Computed values

We ran hybrid DFT (HSE06) on LiZn₂AlO₄ in Pmn2₁ and found that its magnetic moment is 0.00 μB per atom. We ran DFT (r2SCAN) on Ta₂WO₈ in Cmm2 and found that its magnetic moment is 0.00 μB per atom. When Pd₄InBi₇ in P4̄3m is calculated with DFT (r2SCAN), the magnetic moment is 0.00 μB per atom. When CuAl₃P₂Se₂ in Pmc2₁ is calculated with hybrid DFT (HSE06), the magnetic moment is 0.00 μB per atom.